OCH3-terminated α-cristobalite SiO2(101) (4.9 OCH3/nm²), reaction MoOCl4 → MoOCl4* (with its Mo=O added across a bond of the surface's Si, which opens), simulation cell cross-section 1.63 nm² | ωB97M-V//r2SCAN+rVV10 (remark: r2SCAN+rVV10 missed its lab check on barriers) | activation energy from the adsorbed state 3.35 eV | energy of the transition state with respect to the separated reactants 2.54 eV
amorphous Al2O3 with 7.2 OH/nm², reaction [C6H5O3P]H* + MoCl5 → [C6H5O3P]MoCl4* + HCl at a full inhibitor layer of phenylphosphonic acid (bound by PhPO3H2 + OH* → PC6H6O3* + H2O; 3.6 per nm²), less one molecule per cell,, simulation cell cross-section 1.11 nm² | r2SCAN+rVV10 (remark: an unconfirmed saddle; one patch of a glass that a learned potential made; the reference layer relaxed to a lower form; the slab has a lower form) | qB(reacting O, TS) from Bader charge analysis -1.40 e | qB(reacting H, TS) from Bader charge analysis 0.51 e | qB(reacting Mo, TS) from Bader charge analysis 2.16 e | qB(reacting Cl, TS) from Bader charge analysis -0.44 e
O-precovered Ru(0001) (θ = 0.25 ML, hcp hollows, 2×2 structure), methoxo(methyl)bis(methylcyclopentadienyl)hafnium adsorbed, simulation cell cross-section 1.01 nm² | r2SCAN+rVV10 (remark: crowded by its periodic images) | minimum interatomic distance between Hf of the adsorbed molecule and O of the substrate surface 2.20 Å | minimum interatomic distance between O of the adsorbed molecule and Ru of the substrate surface 2.23 Å | maximum relative elongation of the molecule's Hf–O bonds on adsorption 15 % | net Bader charge of the adsorbed molecule 0.16 e
bare Cu(110) surface, reaction C4H9S* → C4H8 + SH* at a full inhibitor layer of butanethiol (bound by BuSH → C4H9S* + ½ H2; 5.6 per nm²), simulation cell cross-section 1.08 nm² | transition-state theory on optB88-vdW//r2SCAN+rVV10 (remark: r2SCAN+rVV10 missed its lab check on layers' densities and losses; other bonds change too; with estimated vibrations) | Arrhenius activation energy of the forward reaction at 250 °C 1.58 eV | base-10 logarithm of the forward rate constant in s⁻¹ at 250 °C -1.7
product state of Ru(chd)(CO)3 → Ru(chd)(CO)2* + CO on amorphous HfO2 with 6.7 OH per nm², reaction Ru(chd)(CO)2* + H2 → RuH(CO)2(chd·H)* (and then RuC8H10O2 leaves to the gas), 1.19 nm² supercell, gas pressure 10 Pa | transition-state theory on HSE06-D3(BJ)//r2SCAN+rVV10 (remark: not checked against measurements; a higher saddle may lie on the way; a lower path may exist; an upper limit; one patch of a glass that a learned potential made) | common logarithm of the net per-site reaction rate in s⁻¹ at 150 °C, competition from other reactions ignored -4.9 | common logarithm of the net per-site reaction rate in s⁻¹ at 250 °C, competition from other reactions ignored -3.2 | common logarithm of the net per-site reaction rate in s⁻¹ at 350 °C, competition from other reactions ignored -2.1 | common logarithm of the net per-site reaction rate in s⁻¹ at 450 °C, competition from other reactions ignored -1.2
model of the native oxide film on cobalt, wurtzite CoO(0001) with bridging OH at a surface density of 5.7 nm⁻², reaction [C4H9O3P]H* + HfCl4 → [C4H9O3P]HfCl3* + HCl at a full inhibitor layer of butylphosphonic acid (bound by BuPO3H2 → PC4H10O3* + H*; 2.8 per nm²), 1.40 nm² supercell, gas pressure 10 Pa | transition-state theory on rev-vdW-DF2//r2SCAN+rVV10 (remark: not checked against measurements; a chelated product may be lower; from a constrained structure, not a true saddle; the rate leaves out the wait in a deeper state, so may be far too fast; the top is only an upper limit; the top may be a constrained point on the way into the layer; this method nearly closes the oxide's gap; with estimated vibrations) | common logarithm of the net per-site reaction rate in s⁻¹ at 250 °C, competition from other reactions ignored 3.4 | common logarithm of the net per-site reaction rate in s⁻¹ at 350 °C, competition from other reactions ignored 2.7
hydroxylated monoclinic ZrO2(-111), with 4.5 bridging OH per nm², carrying the product of O-H* + Ru(cymene)(chd) → O-Ru(cymene)(chd·H)*, H2 adsorbed, 1.33 nm² cell | ωB97M-V//r2SCAN+rVV10 (remark: not checked against measurements) | molecular ΔE_ads (negative for binding) -0.15 eV
W(110), with half a layer of O in threefold hollows (2×1), reaction MoO2Cl2 → MoO2Cl* + Cl* at a full inhibitor layer of (dimethylamino)trimethylsilane (bound by SiMe3(NMe2) → SiC3H9* + C2H6N*; 1.2 per nm²), 1.70 nm² cell | r2SCAN+rVV10 (remark: an unconfirmed saddle) | r‡(Mo–Cl) for the reacting atoms 2.66 Å | r‡(Mo–W) for the reacting atoms 2.87 Å | r‡(Cl–W) for the reacting atoms 2.72 Å
bare TiN(100), tricarbonyl(trimethylenemethane)ruthenium adsorbed on a full inhibitor layer of octylphosphonic acid (bound by OctPO3H2 → PC8H18O3* + ½ H2; 5.0 per nm²), less one molecule per cell,, 1.78 nm² cell | transition-state theory on optB88-vdW//r2SCAN+rVV10 (remark: not checked against measurements; its electronic state is in doubt; with estimated vibrations) | log10[k_des,mol (s⁻¹)] at 150 °C 10.9 | log10[k_des,mol (s⁻¹)] at 250 °C 12.2 | log10[k_des,mol (s⁻¹)] at 350 °C 13.0
Ge(100) (2×1) reconstructed surface with every dimer atom capped by one H, Si2H6 adsorbed, simulation cell cross-section 1.28 nm² | r2SCAN+rVV10 | μ_cell(after adsorption) − μ_cell(before adsorption), positive for the positive end outward -0.02 e Å | ZPE correction to E_ads 0.03 eV | molar entropy of adsorption (harmonic) at 250 °C and 1 bar -139 J/(mol K)
amorphous Ta2O5 surface with 4.7 OH per nm², after Ru(cymene)(chd) adsorption via H transfer from O-H* to chd, giving O-Ru(cymene)(chd·H)*, reaction Ru(cymene)(chd·H)* + H2 → RuH(cymene)* + chd·H2, simulation cell cross-section 1.27 nm² | rev-vdW-DF2//r2SCAN+rVV10 (remark: not checked against measurements; a higher saddle may lie on the way; a lower path may exist; one patch of a glass that a learned potential made; other bonds change too; the saddle may be that of another motion; the slab has a lower form) | activation energy from the adsorbed state 1.07 eV | energy of the transition state with respect to the separated reactants 0.95 eV | highest barrier measured from an on-path minimum 1.30 eV
amorphous TiO2 with 4.1 OH per nm², carrying the product of O-H* + Ru(chd)(CO)3 → O-Ru(CO)3(chd·H)*, reaction Ru(CO)3(chd·H)* + H2 → Ru(CO)2(chd·H)(H2)* + CO, simulation cell cross-section 1.46 nm² | rev-vdW-DF2//r2SCAN+rVV10 (remark: not checked against measurements; a lower path may exist; one patch of a glass that a learned potential made; the ligand could probably leave far faster unaided) | activation energy from the adsorbed state 1.42 eV | energy of the transition state with respect to the separated reactants 1.32 eV